Ag3TaTe4 (P-43m), temperature: 300, bands: hse06, carriers: holes, doping: 19 by AMSET without the carriers' screening of phonons (r2SCAN's bands fitted to HSE06's, with spin-orbit coupling) => Seebeck coefficient with 10¹⁹ holes per cm³ at 300 K by AMSET 276 μV/K, peak power factor with holes at 300 K by AMSET 14.0 μW/(cm K²), peak power factor with holes at 300 K by AMSET along the best axis 14.0 μW/(cm K²), ratio of the best axis's peak power factor with holes at 300 K by AMSET to the worst axis's at that doping 1.0, peak figure of merit with holes at 300 K for an assumed lattice 0.34